Formula; Symmetry; System; Functional; Remark; Result
Ni3Si; #221; H trapped at a vacancy of Si, H adjacent to 3 Ni; DFT (r2SCAN); not checked against measurements; "binding energy Eb between the vacancy and the H interstitial (zero-point vibrations omitted, positive if binding is favourable) 0.35 eV; E_bind(H_i–vacancy) incl. ZPE (attraction positive) 0.34 eV"
TiAl3; #139; H trapped at a vacancy of Ti, 1 Ti and 3 Al around the hydrogen atom; DFT (r2SCAN); "not checked against measurements; a site further from the vacancy may bind it more"; "binding energy Eb between the vacancy and the H interstitial (zero-point vibrations omitted, positive if binding is favourable) -0.07 eV; E_bind(H_i–vacancy) incl. ZPE (attraction positive) -0.06 eV"
Ru; #194; H trapped at a vacancy, H adjacent to 3 Ru; PBEsol on rescaled r²SCAN geometries; -; "binding energy Eb between the vacancy and the H interstitial (zero-point vibrations omitted, positive if binding is favourable) 0.50 eV; H–vacancy binding energy (relative to interstitial H, positive for attraction, with r2SCAN ZPE correction) 0.51 eV"
WC; #187; H trapped at a vacancy of W, H adjacent to 1 C; PBEsol on rescaled r²SCAN geometries; not checked against measurements; "binding energy Eb between the vacancy and the H interstitial (zero-point vibrations omitted, positive if binding is favourable) 0.99 eV; H–vacancy binding energy (relative to interstitial H, positive for attraction, with r2SCAN ZPE correction) 1.02 eV"
TiAlN2; #141; H trapped at a vacancy of Al, H-N coordination number 1, one Ti leaves its site to form the antisite Ti_Al; RPBE on rescaled r²SCAN geometries; "not checked against measurements; the lone vacancy reconstructs, with one Ti atom moved from its own site to a site of Al"; "binding energy Eb between the vacancy and the H interstitial (zero-point vibrations omitted, positive if binding is favourable) 2.06 eV; H–vacancy binding energy (relative to interstitial H, positive for attraction, with r2SCAN ZPE correction) 2.04 eV"
Mo3Si; #223; H trapped at a vacancy of Mo, 3 Mo and 1 Si around the hydrogen atom; RPBE on rescaled r²SCAN geometries; not checked against measurements; "binding energy Eb between the vacancy and the H interstitial (zero-point vibrations omitted, positive if binding is favourable) 0.98 eV; H–vacancy binding energy (relative to interstitial H, positive for attraction, with r2SCAN ZPE correction) 1.04 eV"
TiB2; P6/mmm; H trapped at a vacancy of Ti, H next to 1 B; r²SCAN+rVV10 on rescaled r²SCAN geometries; not checked against measurements; "binding energy Eb between the vacancy and the H interstitial (zero-point vibrations omitted, positive if binding is favourable) 1.18 eV; H–vacancy binding energy (relative to interstitial H, positive for attraction, with r2SCAN ZPE correction) 1.23 eV"
ZrB2; #191; H trapped at a vacancy of Zr, H adjacent to 1 B; r²SCAN+rVV10 on rescaled r²SCAN geometries; not checked against measurements; "binding energy Eb between the vacancy and the H interstitial (zero-point vibrations omitted, positive if binding is favourable) 1.18 eV; H–vacancy binding energy (relative to interstitial H, positive for attraction, with r2SCAN ZPE correction) 1.22 eV"
Mo2C; Pbcn; H trapped at a vacancy of C, H next to 6 Mo; PBEsol on rescaled r²SCAN geometries; not checked against measurements; "binding energy Eb between the vacancy and the H interstitial (zero-point vibrations omitted, positive if binding is favourable) 0.62 eV; H–vacancy binding energy (relative to interstitial H, positive for attraction, with r2SCAN ZPE correction) 0.60 eV"
NiAl; #221; H trapped at a vacancy of Ni, H adjacent to 1 Ni; DFT (r2SCAN); not checked against measurements; "binding energy Eb between the vacancy and the H interstitial (zero-point vibrations omitted, positive if binding is favourable) 0.38 eV; E_bind(H_i–vacancy) incl. ZPE (attraction positive) 0.38 eV"
IrO2; #136; H trapped at a vacancy of O, 3 Ir and 1 O around the hydrogen atom; PBEsol on rescaled r²SCAN geometries; not checked against measurements; "binding energy Eb between the vacancy and the H interstitial (zero-point vibrations omitted, positive if binding is favourable) 0.79 eV; H–vacancy binding energy (relative to interstitial H, positive for attraction, with r2SCAN ZPE correction) 0.94 eV"
V2AlC; #194; H trapped at a vacancy of Al, H adjacent to 3 V; PBEsol on rescaled r²SCAN geometries; not checked against measurements; "binding energy Eb between the vacancy and the H interstitial (zero-point vibrations omitted, positive if binding is favourable) 1.02 eV; H–vacancy binding energy (relative to interstitial H, positive for attraction, with r2SCAN ZPE correction) 0.99 eV"